Computed values

GGA-PBEsol gives the (1 0 0) face of silver copper indium telluride AgCuIn2Te4 in #121 (15.8 Å thick layer) an ionisation energy of 5.09 eV.
HSE12 gives a two-dimensional (2D) nanosheet of Sb2 Se1 Te2 in #10 (3-layer) an ionisation energy of 5.18 eV.
HSE06 hybrid DFT predicts that a (100) film of Ca4GeS5 (about 9 Å thick (on the ordered crystal's own axes)) has an ionisation energy of 4.65 eV.
GGA-PBEsol gives the (0 1 0) face of strontium sulfite (SrSO3) in #11 (10.5 Å thick layer) an ionisation energy of 5.86 eV.
TASK predicts that a two-dimensional (2D) nanosheet of Si2 Te1 has an ionisation energy of 4.05 eV.
TASK predicts that a (001) thin film of Ag1 B1 S2 (ca. 9 Å thick, in the ordered crystal's own setting, outermost S sites occupied by Te) has an ionisation energy of 5.92 eV.
GGA-PBEsol gives orthorhombic magnesium tin nitride(1 0 0) surface (8.9 Å thick layer) an ionisation energy of 4.81 eV.
DFT-LDA gives a two-dimensional (2D) nanosheet of Sb1 Sc1 Se2 Te1 in #8 (thickness 1 layer) (remark: doubtful) an ionisation energy of 5.05 eV.